Relaxed structures from a DFT study of a free-standing (100) film of 8 cation layers cut from tetragonal (P42/nmc) Hf0.5Zr0.5O2; indexed on a 3.6 × 3.6 × 5.2 Å cell, Hf and Zr in alternate planes, with 3 HF taken up on each face per 37 Å² cell

They can include metastable forms, forms that only their symmetry keeps from distorting, and reference structures, such as a clean host or a free molecule. Many lattices were held, and may come from another functional. Learned potentials proposed many of the starting structures, and made any amorphous part.

A film (6 F, 6 H, 8 Hf, 32 O and 8 Zr atoms), relaxed in r2SCAN+rVV10:
60
Lattice="5.1805 0 0 0 7.1601 0 0 0 30.9" pbc="T T F"
H 1.334 4.314 7.004
O 0.976 3.636 7.59
H 0.006 3.804 7.65
F 2.589 7.08 7.67
F 3.57 3.795 7.836
H 4.531 1.654 8.544
O 4.007 1.655 9.354
Zr 2.406 3.448 9.415
F 4.255 5.801 9.466
O 1.413 1.701 9.583
Hf 2.505 7.123 9.603
O 1.647 5.304 9.713
O 3.642 3.63 11.092
Hf 5.164 1.715 11.212
O 3.616 0.154 11.347
O 1.029 3.501 11.301
Zr 0.046 5.282 11.269
O 1.016 7.111 11.332
O 1.598 1.786 13.006
O 4.206 2.011 13.024
Hf 2.666 3.524 12.986
O 1.526 5.254 13.053
O 4.12 5.348 13.054
Zr 2.5 7.094 13.085
O 0.843 7.124 14.581
Zr 5.125 1.737 14.814
Hf 0.079 5.248 14.82
O 3.478 0.207 14.851
O 1.079 3.46 14.887
O 3.659 3.644 14.889
O 1.781 5.397 16.278
Zr 2.499 3.488 16.595
O 1.537 1.582 16.659
O 4.102 1.822 16.75
O 4.386 5.647 16.655
Hf 2.775 7.072 16.722
O 0.747 3.545 17.994
Hf 0.193 1.598 18.33
O 1.215 6.904 18.446
O 3.266 4.044 18.473
O 3.805 0.045 18.619
Zr 5.035 5.222 18.56
O 1.757 1.747 19.961
O 4.468 2.329 20.078
O 1.398 5.041 20.225
Zr 2.457 6.886 20.169
Hf 2.79 3.466 20.412
O 4.003 5.364 20.562
O 0.862 7.027 21.578
F 3.421 0.694 21.789
Zr 0.191 1.72 21.831
O 1.39 3.324 22.043
Hf 0.327 5.098 22.086
O 3.979 3.493 22.33
H 3.379 3.438 23.085
F 1.749 5.474 23.458
H 3.276 5.873 23.64
O 4.265 5.947 23.656
F 5.077 1.32 23.767
H 4.509 6.873 23.896

A film (6 F, 6 H, 8 Hf, 32 O and 8 Zr atoms), relaxed in r2SCAN+rVV10:
60
Lattice="5.1805 0 0 0 7.1601 0 0 0 30.9" pbc="T T F"
H 1.363 6.381 7.019
F 2.476 3.703 7.634
O 1.022 7.08 7.59
H 0.051 6.932 7.663
F 3.598 6.979 7.837
H 4.531 1.938 8.535
O 3.99 1.944 9.334
Hf 2.434 0.133 9.402
F 4.248 4.981 9.42
O 1.397 1.826 9.576
Zr 2.457 3.626 9.575
O 1.646 5.473 9.725
O 3.633 0.006 11.065
Hf 5.135 1.836 11.199
Zr 0.026 5.419 11.249
O 3.626 3.515 11.319
O 1.003 3.598 11.268
O 1 0.063 11.377
Zr 2.571 0.022 13.003
O 4.108 1.722 13.017
O 1.53 1.856 13.019
O 1.545 5.329 13.037
O 4.138 5.457 13.032
Hf 2.596 3.581 13.074
O 1.01 0.017 14.652
O 3.608 0.063 14.842
Zr 5.154 1.748 14.78
O 3.666 3.623 14.83
Hf 0.069 5.363 14.81
O 1.049 3.524 14.871
O 1.732 5.406 16.326
Zr 2.518 3.536 16.597
O 4.324 5.551 16.645
O 1.579 1.631 16.66
O 4.137 1.821 16.69
Hf 2.759 7.09 16.661
O 0.768 3.552 18.005
Hf 0.187 1.617 18.31
O 1.184 6.928 18.435
O 3.288 4.002 18.47
Zr 5.043 5.231 18.541
O 3.78 0.047 18.558
O 1.758 1.752 19.955
O 4.464 2.303 20.07
Zr 2.464 6.901 20.141
O 1.421 5.052 20.206
Hf 2.796 3.465 20.405
O 4.022 5.373 20.528
O 0.875 7.031 21.565
F 3.43 0.682 21.778
Zr 0.197 1.718 21.82
O 1.391 3.329 22.027
Hf 0.338 5.106 22.065
O 3.984 3.503 22.311
H 3.385 3.454 23.068
F 1.759 5.474 23.441
H 3.286 5.875 23.619
O 4.276 5.948 23.639
F 5.083 1.324 23.756
H 4.519 6.873 23.881

A film (6 F, 6 H, 8 Hf, 32 O and 8 Zr atoms), relaxed in r2SCAN+rVV10:
60
Lattice="5.1805 0 0 0 7.1601 0 0 0 30.7" pbc="T T F"
H 3.356 1.331 6.979
O 3.641 0.425 7.212
F 2.72 3.16 7.238
H 4.62 0.47 7.326
F 1.039 0.308 7.79
H 4.3 5.234 7.872
O 3.764 5.3 8.67
F 0.486 2.61 8.777
Zr 2.385 3.576 9.137
Hf 2.49 6.986 9.065
O 1.306 5.303 9.323
O 3.198 1.717 9.483
Hf 4.911 1.802 10.635
O 1.119 0.283 10.723
O 3.721 3.802 10.804
O 3.73 6.862 10.804
Zr 0.032 5.352 10.947
O 1.121 3.327 11.024
O 1.535 5.395 12.424
O 4.166 1.772 12.496
Hf 2.618 3.595 12.632
Zr 2.608 0.037 12.656
O 4.099 5.35 12.803
O 1.683 1.802 13.01
Zr 0.032 1.814 14.435
O 3.674 3.458 14.414
O 1.1 7.039 14.363
O 3.722 0.1 14.469
O 1.117 3.692 14.503
Hf 5.156 5.356 14.534
Hf 2.615 0.015 16.168
O 1.474 1.68 16.198
O 4.049 5.271 16.233
O 4.097 1.914 16.287
Zr 2.559 3.558 16.267
O 1.491 5.492 16.339
O 0.907 3.569 17.692
O 3.672 0.022 17.899
Zr 5.163 5.334 18.046
Hf 5.152 1.776 18.07
O 3.605 3.599 18.206
O 1.055 7.137 18.278
O 1.469 2.044 19.677
Zr 2.558 0.019 19.755
O 4.049 1.569 19.897
O 4.042 5.669 19.898
O 1.472 5.088 19.979
Hf 2.86 3.569 20.067
O 4.574 3.654 21.218
O 1.285 0.068 21.379
Zr 0.206 1.794 21.564
Hf 0.101 5.544 21.636
F 2.106 2.76 21.924
O 4.007 0.07 22.031
H 3.471 0.136 22.829
F 1.552 5.062 22.911
H 3.152 4.901 23.374
F 5.051 2.212 23.463
O 4.131 4.945 23.488
H 4.415 4.039 23.721

A film (6 F, 6 H, 8 Hf, 32 O and 8 Zr atoms), relaxed in r2SCAN+rVV10:
60
Lattice="5.1805 0 0 0 7.1601 0 0 0 31" pbc="T T F"
H 1.488 4.825 6.992
O 1.183 3.934 7.241
H 0.202 3.987 7.34
F 2.347 6.754 7.451
F 3.789 3.871 7.748
H 4.385 1.531 8.133
O 3.827 1.536 8.92
O 1.227 1.653 9.106
Zr 2.382 3.346 9.077
F 4.208 5.989 9.44
Hf 2.362 7.108 9.385
O 1.657 5.215 9.551
O 3.798 3.561 10.652
Hf 5.005 1.685 10.787
O 1.228 3.261 11.014
Zr 0.161 5.082 11.024
O 3.311 0.554 11.136
O 0.863 7.109 11.105
Hf 2.764 3.46 12.615
O 3.982 5.403 12.596
O 4.487 2.236 12.732
O 1.4 5.124 12.746
Zr 2.399 7.015 12.892
O 1.829 1.81 13.185
O 0.916 7.014 14.405
O 3.416 3.799 14.546
Hf 4.954 5.336 14.489
Zr 0.141 1.786 14.611
O 3.58 7.14 14.554
O 0.815 3.705 14.944
O 1.779 1.735 16.057
Zr 2.456 3.653 16.387
O 4.202 5.465 16.44
Hf 2.824 0.104 16.507
O 4.359 1.644 16.451
O 1.687 5.584 16.599
O 0.767 3.629 17.814
Zr 0.197 5.585 18.106
O 1.194 0.316 18.253
O 3.29 3.206 18.266
O 3.794 0.038 18.401
Hf 5.013 1.98 18.383
O 4.465 4.887 19.862
O 1.733 5.49 19.894
Zr 2.435 0.357 19.974
O 1.367 2.179 19.985
Hf 2.771 3.754 20.211
O 3.979 1.879 20.345
O 0.939 0.225 21.449
Hf 0.234 5.492 21.613
F 3.568 6.611 21.559
Zr 0.214 2.093 21.921
O 1.369 3.786 21.892
O 3.95 3.903 22.077
H 3.393 3.906 22.865
F 3.984 1.569 23.247
F 0.247 5.845 23.548
H 2.389 1.451 23.661
O 1.409 1.505 23.76
H 1.102 0.614 24.008

A film (6 F, 6 H, 8 Hf, 32 O and 8 Zr atoms), relaxed in r2SCAN+rVV10:
60
Lattice="5.1805 0 0 0 7.1601 0 0 0 31" pbc="T T F"
H 1.482 4.786 6.985
O 1.176 3.896 7.237
H 0.195 3.95 7.335
F 2.347 6.72 7.445
F 3.78 3.835 7.736
H 4.384 1.496 8.129
O 3.826 1.502 8.916
O 1.226 1.617 9.103
Zr 2.38 3.311 9.072
F 4.208 5.952 9.434
Hf 2.361 7.072 9.38
O 1.656 5.179 9.547
O 3.797 3.525 10.649
Hf 5.004 1.649 10.784
O 1.227 3.225 11.011
Zr 0.16 5.047 11.022
O 3.31 0.516 11.133
O 0.862 7.073 11.101
Hf 2.762 3.423 12.613
O 3.982 5.365 12.595
O 4.485 2.198 12.73
O 1.4 5.087 12.744
Zr 2.398 6.978 12.89
O 1.828 1.774 13.184
O 0.91 6.977 14.4
O 3.412 3.764 14.546
Hf 4.95 5.3 14.491
Zr 0.139 1.748 14.611
O 3.574 7.1 14.556
O 0.812 3.669 14.943
O 1.777 1.699 16.056
Zr 2.45 3.619 16.387
O 4.195 5.427 16.443
Hf 2.82 0.068 16.509
O 4.358 1.604 16.452
O 1.678 5.55 16.598
O 0.762 3.594 17.815
Zr 0.192 5.55 18.109
O 1.19 0.28 18.255
O 3.284 3.169 18.268
O 3.789 0.002 18.404
Hf 5.008 1.945 18.385
O 4.46 4.852 19.866
O 1.728 5.454 19.897
Zr 2.429 0.321 19.977
O 1.362 2.143 19.987
Hf 2.767 3.718 20.214
O 3.973 1.843 20.35
O 0.934 0.189 21.453
Hf 0.228 5.455 21.618
F 3.563 6.575 21.565
Zr 0.21 2.056 21.926
O 1.363 3.75 21.896
O 3.944 3.865 22.082
H 3.387 3.871 22.87
F 3.99 1.532 23.262
F 0.241 5.807 23.554
H 2.396 1.419 23.663
O 1.415 1.473 23.761
H 1.108 0.585 24.015

A film (6 F, 6 H, 8 Hf, 32 O and 8 Zr atoms), relaxed in r2SCAN+rVV10:
60
Lattice="5.1805 0 0 0 7.1601 0 0 0 30.8" pbc="T T F"
H 3.547 5.626 6.995
F 2.94 3.845 7.294
O 3.808 6.526 7.267
H 4.793 6.507 7.37
F 1.223 6.68 7.522
H 4.376 1.708 7.866
O 3.873 1.634 8.686
F 0.583 4.376 8.865
Hf 2.48 7.126 8.988
O 1.358 1.742 9.163
Zr 2.492 3.437 9.164
O 3.226 5.323 9.606
O 0.817 6.737 10.27
Hf 5.14 1.577 10.633
O 3.792 3.166 10.819
Zr 4.969 5.096 10.828
O 3.423 0.395 10.907
O 1.179 3.505 11.079
O 0.744 1.214 12.439
O 3.659 5.255 12.402
Hf 2.446 3.648 12.702
Zr 2.466 7.117 12.701
O 1.094 5.502 12.773
O 3.312 1.865 13.123
O 1.03 3.375 14.175
Zr 4.973 1.743 14.338
O 3.763 6.885 14.32
O 3.733 3.834 14.62
Hf 0.007 5.337 14.564
O 1.187 0.171 14.727
O 1.41 5.205 16.076
Hf 2.587 0.036 16.241
O 4.046 1.537 16.181
Zr 2.801 3.631 16.462
O 4.013 5.648 16.481
O 1.569 1.996 16.635
O 4.462 3.507 17.677
O 1.496 7.031 18.031
Hf 0.144 1.723 18.1
Zr 0.126 5.415 18.103
O 4.11 0.117 18.398
O 1.85 4.162 18.362
O 1.411 1.87 19.724
O 4.35 4.976 19.895
Zr 2.801 0.278 19.974
O 3.979 2.206 19.982
Hf 2.63 3.796 20.169
O 1.774 5.796 20.533
O 4.546 0.049 21.194
Zr 0.098 1.936 21.637
O 1.232 3.63 21.64
Hf 0.111 5.408 21.814
F 2.007 0.997 21.937
O 3.898 3.739 22.115
H 3.394 3.666 22.936
F 1.368 5.853 23.28
H 2.979 6.027 23.433
F 4.829 1.526 23.507
O 3.963 6.008 23.534
H 4.224 6.91 23.805

A film (6 F, 6 H, 8 Hf, 32 O and 8 Zr atoms), relaxed in r2SCAN+rVV10:
60
Lattice="5.1805 0 0 0 7.1601 0 0 0 30.9" pbc="T T F"
H 3.593 2.006 6.998
F 2.915 0.258 7.329
O 3.855 2.906 7.269
H 4.841 2.896 7.356
F 1.263 3.064 7.444
H 4.363 5.316 7.881
O 3.846 5.236 8.693
F 0.606 0.757 8.837
Zr 2.466 3.501 8.964
O 1.34 5.296 9.132
Hf 2.491 6.965 9.184
O 3.218 1.705 9.648
O 0.69 3.123 10.138
Zr 5.156 5.1 10.655
Hf 5.022 1.439 10.767
O 3.801 6.741 10.841
O 3.322 4.014 10.938
O 1.199 7.022 11.025
O 3.809 1.721 12.406
O 0.782 4.652 12.453
O 1.22 1.918 12.613
Zr 2.519 0.048 12.664
Hf 2.559 3.544 12.764
O 3.378 5.45 13.232
O 0.773 6.908 13.868
Zr 5.15 1.692 14.3
O 3.858 3.342 14.436
Hf 5.109 5.168 14.427
O 3.361 0.55 14.598
O 1.273 3.581 14.68
O 0.834 1.289 16.088
O 3.825 5.402 16.058
Zr 2.577 3.785 16.304
Hf 2.58 0.092 16.408
O 1.247 5.644 16.352
O 3.452 2.006 16.758
O 1.078 3.488 17.707
Hf 5.096 1.843 17.96
O 3.933 7.057 17.961
Zr 0.128 5.439 18.163
O 3.822 3.949 18.307
O 1.364 0.338 18.36
O 1.511 5.253 19.708
Zr 2.74 0.247 19.914
O 4.281 1.667 19.864
O 4.117 5.803 20.134
Hf 3.031 3.834 20.161
O 1.798 2.259 20.34
O 4.702 3.678 21.341
O 1.444 0.057 21.482
Hf 0.297 5.571 21.672
Zr 0.337 1.848 21.808
F 2.149 4.566 22.003
O 4.17 0.196 22.148
H 3.638 0.155 22.952
F 1.706 2.185 23.201
H 3.321 2.469 23.573
F 5.106 5.194 23.558
O 4.299 2.456 23.679
H 4.553 3.372 23.902
